DFT results

compound & case & theory & V-Cl distance (bond that the reaction breaks) [Å] & V-Cl Mayer bond order (bond that the reaction breaks) & Si-N distance (bond that the reaction breaks) [Å] & Si-N Mayer bond order (bond that the reaction breaks) & V-N distance (bond that the reaction forms) [Å] & V-N Mayer bond order (bond that the reaction forms) \\
\hline
complex formed by VCl$_{4}$ and SiH$_{3}$N(CH$_{3}$)$_{2}$ in the gas phase before they exchange ligands to produce V(N(CH$_{3}$)$_{2}$)Cl$_{3}$ and SiH$_{3}$Cl & doublet & ωB97X-D3(BJ) & 2.17 & 1.06 & 1.81 & 0.82 & 2.27 & 0.40 \\